{"formula": "α-cristobalite SiO2(101) with 4.9 single silanols per nm²", "case": "reaction O-SiH3* + H2O → O-SiH2(OH)* + H2 (co-reactant's ligand exchange; following O-H* + SiH3(NiPr2) → O-SiH3* + HNiPr2; the grafted Si is bonded to one O of the surface), 1.63 nm² cell", "xc": "transition-state theory on RPBE//r²SCAN+rVV10", "remark": "r2SCAN+rVV10 missed its lab check on barriers", "log rate (base 10, s⁻¹ per free site) with the gas at 1 Torr as the initial state, at 100 °C": -14.6, "log rate (base 10, s⁻¹ per free site) with the gas at 1 Torr as the initial state, at 200 °C": -11.6, "log rate (base 10, s⁻¹ per free site) with the gas at 1 Torr as the initial state, at 300 °C": -9.7, "log rate (base 10, s⁻¹ per free site) with the gas at 1 Torr as the initial state, at 400 °C": -8.3, "log₁₀ of the first-order rate constant for reaction from the adsorbed state, in s⁻¹, at 100 °C": -7.9, "log₁₀ of the first-order rate constant for reaction from the adsorbed state, in s⁻¹, at 200 °C": -4.0}
{"formula": "F/Si(100)-(2×1) with F-Si-Si-F dimers", "case": "etch step (*Si)SnF3 + HF(g) → *SiH + SnF4(g) (HF breaking the last Sn-Si back bond; once the site has reacted with 2 F2; Sn in place of the reacting Si atom), 1.18 nm² cell", "xc": "transition-state theory on r²SCAN+rVV10", "remark": "this method missed its lab check on barriers", "log10 of the rate of passage through the TS in s⁻¹ per free site from the gas-phase reactant at 1 Torr and 25 °C": -19.3, "log10 of the rate of passage through the TS in s⁻¹ per free site from the gas-phase reactant at 1 Torr and 250 °C": -9.9, "log10 of the rate of passage through the TS in s⁻¹ per free site from the gas-phase reactant at 1 Torr and 600 °C": -4.8, "base-10 logarithm of the first-order rate constant in s⁻¹ for reaction of the adsorbed reactant at 25 °C": -16.9, "base-10 logarithm of the first-order rate constant in s⁻¹ for reaction of the adsorbed reactant at 250 °C": -4.3, "base-10 logarithm of the first-order rate constant in s⁻¹ for reaction of the adsorbed reactant at 600 °C": 2.4}
{"formula": "otherwise H-passivated Si(001)-2×1 surface", "case": "reaction SiH3Cl(g) → SiH3* + Cl* (dissociative adsorption; SiH3 goes to the Ge atom and Cl to the Si atom) at the two atoms of one dimer (bare Si and bare Ge), 2.36 nm² cell", "xc": "transition-state theory on rev-vdW-DF2//r²SCAN+rVV10", "remark": "r2SCAN+rVV10 missed its lab check on barriers", "log rate (base 10, s⁻¹ per free site) with the gas at 1 Torr as the initial state, at 400 °C": 2.4, "log rate (base 10, s⁻¹ per free site) with the gas at 1 Torr as the initial state, at 600 °C": 2.3, "log rate (base 10, s⁻¹ per free site) with the gas at 1 Torr as the initial state, at 800 °C": 2.3, "log rate (base 10, s⁻¹ per free site) with the gas at 1 Torr as the initial state, at 1000 °C": 2.3, "log₁₀ of the first-order rate constant for reaction from the adsorbed state, in s⁻¹, at 400 °C": 9.9, "log₁₀ of the first-order rate constant for reaction from the adsorbed state, in s⁻¹, at 600 °C": 10.4}
{"formula": "otherwise H-passivated Si(001)-2×1 surface", "case": "reaction Ge2H6(g) → GeH3* + GeH3* (dissociative adsorption; GeH3 goes to the Si atom and GeH3 to the C atom) at the two atoms of one dimer (bare Si and bare C), 2.36 nm² cell", "xc": "transition-state theory on ωB97M-V//r²SCAN+rVV10", "remark": "r2SCAN+rVV10 missed its lab check on barriers", "log rate (base 10, s⁻¹ per free site) with the gas at 1 Torr as the initial state, at 400 °C": 0.1, "log rate (base 10, s⁻¹ per free site) with the gas at 1 Torr as the initial state, at 600 °C": 0.5, "log rate (base 10, s⁻¹ per free site) with the gas at 1 Torr as the initial state, at 800 °C": 0.8, "log rate (base 10, s⁻¹ per free site) with the gas at 1 Torr as the initial state, at 1000 °C": 1.1, "log₁₀ of the first-order rate constant for reaction from the adsorbed state, in s⁻¹, at 400 °C": 8.0, "log₁₀ of the first-order rate constant for reaction from the adsorbed state, in s⁻¹, at 600 °C": 8.9}
{"formula": "2×1 reconstruction of the clean Ge(001) surface", "case": "reaction Ge2H6(g) → Ge2H5* + H* (dissociative adsorption) at the two atoms of one dimer (bare Ge and bare Ge), 2.56 nm² cell", "xc": "transition-state theory on rev-vdW-DF2//r²SCAN+rVV10", "remark": "r2SCAN+rVV10 missed its lab check on barriers", "log rate (base 10, s⁻¹ per free site) with the gas at 1 Torr as the initial state, at 300 °C": 0.1, "log rate (base 10, s⁻¹ per free site) with the gas at 1 Torr as the initial state, at 400 °C": 0.3, "log rate (base 10, s⁻¹ per free site) with the gas at 1 Torr as the initial state, at 500 °C": 0.5, "log₁₀ of the first-order rate constant for reaction from the adsorbed state, in s⁻¹, at 300 °C": 7.1, "log₁₀ of the first-order rate constant for reaction from the adsorbed state, in s⁻¹, at 400 °C": 7.9, "log₁₀ of the first-order rate constant for reaction from the adsorbed state, in s⁻¹, at 500 °C": 8.4}
{"formula": "Al₂O₃(0001) (α phase, clean surface)", "case": "etch step CH2F2(g) → CH2F (on 1 O) + F (on 1 Al) (CH2F2 breaking its C-F bond), 1.37 nm² cell", "xc": "transition-state theory on RPBE//r²SCAN+rVV10", "remark": "not checked against measurements", "log10 of the rate of passage through the TS in s⁻¹ per free site from the gas-phase reactant at 1 Torr and 250 °C": -4.3, "log10 of the rate of passage through the TS in s⁻¹ per free site from the gas-phase reactant at 1 Torr and 600 °C": -2.0, "base-10 logarithm of the first-order rate constant in s⁻¹ for reaction of the adsorbed reactant at 25 °C": -1.4, "base-10 logarithm of the first-order rate constant in s⁻¹ for reaction of the adsorbed reactant at 250 °C": 4.3, "base-10 logarithm of the first-order rate constant in s⁻¹ for reaction of the adsorbed reactant at 600 °C": 7.4}
{"formula": "α-AlF3(01-12) with one added AlF3 unit", "case": "ligand transfer F* + SiCl4 → Cl* + SiFCl3, which hands Cl to the added Al atom (originally bonded to 5 F; already with 1 Cl in place of as many F), 1.92 nm² cell", "xc": "transition-state theory on rev-vdW-DF2//r²SCAN+rVV10", "remark": "r2SCAN+rVV10 missed its lab check on barriers; a lower path may exist; the barrier may be largely the molecule's release from another site", "lg(r/s⁻¹) per free surface site at 150 °C, starting from the gas at a pressure of 1 Torr": -7.5, "lg(r/s⁻¹) per free surface site at 250 °C, starting from the gas at a pressure of 1 Torr": -5.8, "lg(r/s⁻¹) per free surface site at 350 °C, starting from the gas at a pressure of 1 Torr": -4.5, "log10 of the first-order rate constant in s⁻¹ for reaction of the adsorbed reactant at 150 °C": -1.3, "log10 of the first-order rate constant in s⁻¹ for reaction of the adsorbed reactant at 250 °C": 1.4, "log10 of the first-order rate constant in s⁻¹ for reaction of the adsorbed reactant at 350 °C": 3.2}
{"formula": "clean GaAs(001)-c(4×4)β surface", "case": "reaction H2(g) → H* + H* (dissociative adsorption) at the two atoms of one dimer (bare As and bare As), the dimer is the middle one of its block, 1.28 nm² cell", "xc": "transition-state theory on HSE06-D3(BJ)//r²SCAN+rVV10", "remark": "r2SCAN+rVV10 missed its lab check on barriers", "log rate (base 10, s⁻¹ per free site) with the gas at 1 Torr as the initial state, at 400 °C": -11.6, "log rate (base 10, s⁻¹ per free site) with the gas at 1 Torr as the initial state, at 550 °C": -8.7, "log rate (base 10, s⁻¹ per free site) with the gas at 1 Torr as the initial state, at 700 °C": -6.7}
{"formula": "hydroxylated rutile SnO₂(110) at terminal and bridging OH coverages of 4.7 and 4.7 per nm²", "case": "reaction O-Sn(NMe2)3* + H2O → O-Sn(NMe2)2(OH)* + HNMe2 (co-reactant's ligand exchange; following O-H* + Sn(NMe2)4 → O-Sn(NMe2)3* + HNMe2; the grafted Sn is bonded to one O and one OH of the surface), 1.29 nm² cell", "xc": "transition-state theory on r²SCAN+rVV10", "remark": "this method missed its lab check on barriers; a barrierless path may exist; a lower path may exist; sensitive to the slab's thickness", "log rate (base 10, s⁻¹ per free site) with the gas at 1 Torr as the initial state, at 100 °C": 0.9, "log rate (base 10, s⁻¹ per free site) with the gas at 1 Torr as the initial state, at 200 °C": 1.1, "log rate (base 10, s⁻¹ per free site) with the gas at 1 Torr as the initial state, at 300 °C": 1.2, "log rate (base 10, s⁻¹ per free site) with the gas at 1 Torr as the initial state, at 400 °C": 1.4, "log₁₀ of the first-order rate constant for reaction from the adsorbed state, in s⁻¹, at 100 °C": 2.4, "log₁₀ of the first-order rate constant for reaction from the adsorbed state, in s⁻¹, at 200 °C": 4.7}
{"formula": "Si(001)-(2×1) with H on the surrounding sites and one Sn atom in the nearest non-bonded equivalent top-layer site", "case": "reaction Si2H6(g) → SiH3* + SiH3* (dissociative adsorption) at the two atoms of one dimer (bare Si and bare Si), 2.36 nm² cell", "xc": "transition-state theory on rev-vdW-DF2//r²SCAN+rVV10", "remark": "r2SCAN+rVV10 missed its lab check on barriers", "log rate (base 10, s⁻¹ per free site) with the gas at 1 Torr as the initial state, at 400 °C": 1.1, "log rate (base 10, s⁻¹ per free site) with the gas at 1 Torr as the initial state, at 600 °C": 1.4, "log rate (base 10, s⁻¹ per free site) with the gas at 1 Torr as the initial state, at 800 °C": 1.6, "log rate (base 10, s⁻¹ per free site) with the gas at 1 Torr as the initial state, at 1000 °C": 1.8, "log₁₀ of the first-order rate constant for reaction from the adsorbed state, in s⁻¹, at 400 °C": 9.2, "log₁₀ of the first-order rate constant for reaction from the adsorbed state, in s⁻¹, at 600 °C": 10.0}
{"formula": "clean amorphous HfO₂ surface", "case": "etch step CH3Cl(g) → CH3 (on 1 O) + Cl (on 1 Hf) (CH3Cl breaking its C-Cl bond), 1.19 nm² cell", "xc": "transition-state theory on r²SCAN+rVV10", "remark": "not checked against measurements; one patch of a glass that a learned potential made", "lg(r/s⁻¹) per free surface site at 250 °C, starting from the gas at a pressure of 1 Torr": -1.1, "lg(r/s⁻¹) per free surface site at 600 °C, starting from the gas at a pressure of 1 Torr": 0.2, "log10 of the first-order rate constant in s⁻¹ for reaction of the adsorbed reactant at 25 °C": -9.2, "log10 of the first-order rate constant in s⁻¹ for reaction of the adsorbed reactant at 250 °C": 0.0, "log10 of the first-order rate constant in s⁻¹ for reaction of the adsorbed reactant at 600 °C": 5.0}
{"formula": "YF₃(010)", "case": "ligand transfer F* + Al(CH3)3 → CH3* + AlF(CH3)2, which hands CH3 to a top Y atom (originally bonded to 8 F), 1.66 nm² cell", "xc": "transition-state theory on HSE06-D3(BJ)//r²SCAN+rVV10", "remark": "r2SCAN+rVV10 missed its lab check on barriers; a higher saddle may lie on the way; a lower path may exist; the products lie above the transition state; the saddle may be that of another motion", "lg(r/s⁻¹) per free surface site at 250 °C, starting from the gas at a pressure of 1 Torr": -0.4, "lg(r/s⁻¹) per free surface site at 350 °C, starting from the gas at a pressure of 1 Torr": -0.2, "log10 of the first-order rate constant in s⁻¹ for reaction of the adsorbed reactant at 150 °C": -1.1, "log10 of the first-order rate constant in s⁻¹ for reaction of the adsorbed reactant at 250 °C": 1.6, "log10 of the first-order rate constant in s⁻¹ for reaction of the adsorbed reactant at 350 °C": 3.5}
{"formula": "2×1 reconstruction of the clean Ge(001) surface", "case": "reaction SiH4(g) → SiH3* + H* (dissociative adsorption; SiH3 goes to the P atom and H to the Ge atom) at the two atoms of one dimer (bare Ge and bare P), 2.56 nm² cell", "xc": "transition-state theory on HSE06-D3(BJ)//r²SCAN+rVV10", "remark": "r2SCAN+rVV10 missed its lab check on barriers; its electronic state is in doubt", "log rate (base 10, s⁻¹ per free site) with the gas at 1 Torr as the initial state, at 300 °C": 2.2, "log rate (base 10, s⁻¹ per free site) with the gas at 1 Torr as the initial state, at 400 °C": 2.3, "log rate (base 10, s⁻¹ per free site) with the gas at 1 Torr as the initial state, at 500 °C": 2.4, "log₁₀ of the first-order rate constant for reaction from the adsorbed state, in s⁻¹, at 300 °C": 7.3, "log₁₀ of the first-order rate constant for reaction from the adsorbed state, in s⁻¹, at 400 °C": 8.0, "log₁₀ of the first-order rate constant for reaction from the adsorbed state, in s⁻¹, at 500 °C": 8.5}
{"formula": "2×1 reconstruction of the clean Si(001) surface", "case": "reaction SiH2Cl2(g) → SiHCl2* + H* (dissociative adsorption; SiHCl2 goes to the As atom and H to the Si atom) at the two atoms of one dimer (bare Si and bare As), 2.36 nm² cell", "xc": "transition-state theory on rev-vdW-DF2//r²SCAN+rVV10", "remark": "r2SCAN+rVV10 missed its lab check on barriers", "log rate (base 10, s⁻¹ per free site) with the gas at 1 Torr as the initial state, at 400 °C": -0.8, "log rate (base 10, s⁻¹ per free site) with the gas at 1 Torr as the initial state, at 600 °C": -0.2, "log rate (base 10, s⁻¹ per free site) with the gas at 1 Torr as the initial state, at 800 °C": 0.2, "log rate (base 10, s⁻¹ per free site) with the gas at 1 Torr as the initial state, at 1000 °C": 0.5, "log₁₀ of the first-order rate constant for reaction from the adsorbed state, in s⁻¹, at 400 °C": 6.6, "log₁₀ of the first-order rate constant for reaction from the adsorbed state, in s⁻¹, at 600 °C": 7.8}
{"formula": "GaN (0001̄) surface, 2×2, Ga adatoms, otherwise adsorbate-free", "case": "reaction CH4(g) → CH3* + H* (dissociative adsorption; CH3 goes to the Ga adatom and H to the N rest atom) at an adatom and the nearest rest atom (bare Ga and bare N), 1.05 nm² cell", "xc": "transition-state theory on r²SCAN+rVV10", "remark": "this method missed its lab check on barriers", "log rate (base 10, s⁻¹ per free site) with the gas at 1 Torr as the initial state, at 700 °C": -0.4, "log rate (base 10, s⁻¹ per free site) with the gas at 1 Torr as the initial state, at 900 °C": 0.3, "log rate (base 10, s⁻¹ per free site) with the gas at 1 Torr as the initial state, at 1100 °C": 0.9}
{"formula": "(0001) face of beta-Si₃N₄ carrying 6.0 NH₂ and 6.0 NH groups per square nanometer", "case": "etch step (*N)2(*NH)SiF + H2O(g) → (*N)2SiF(OH)···*NH2 (H2O adding across the Si-N back bond (to *NH); biaxially strained by -2%), 1.44 nm² cell", "xc": "transition-state theory on HSE06-D3(BJ)//r²SCAN+rVV10 with a CCSD(T) cluster correction", "remark": "r2SCAN+rVV10 missed its lab check on barriers", "log10 of the rate of passage through the TS in s⁻¹ per free site from the gas-phase reactant at 1 Torr and 25 °C": -24.8, "log10 of the rate of passage through the TS in s⁻¹ per free site from the gas-phase reactant at 1 Torr and 250 °C": -13.5, "log10 of the rate of passage through the TS in s⁻¹ per free site from the gas-phase reactant at 1 Torr and 600 °C": -7.4, "base-10 logarithm of the first-order rate constant in s⁻¹ for reaction of the adsorbed reactant at 25 °C": -21.1, "base-10 logarithm of the first-order rate constant in s⁻¹ for reaction of the adsorbed reactant at 250 °C": -7.4, "base-10 logarithm of the first-order rate constant in s⁻¹ for reaction of the adsorbed reactant at 600 °C": -0.2}